Calculated properties

The reaction HfCl4 → HfCl3* + Cl* at a full inhibitor layer of butanethiol (bound by BuSH → C4H9* + S* + ½ H2; 2.7 per nm²), less one molecule per cell, on clean tungsten (110) surface (1.48 nm² cell, gas at 10 Pa) was studied in transition-state theory on r2SCAN+rVV10 (remark: not checked against measurements; an unconfirmed saddle; with estimated vibrations), where its base-10 logarithm of the reverse rate coefficient in s⁻¹ at 250 °C equals 9.3 and its log10 of the probability of reaction per gas-surface collision at 250 °C equals 0.0.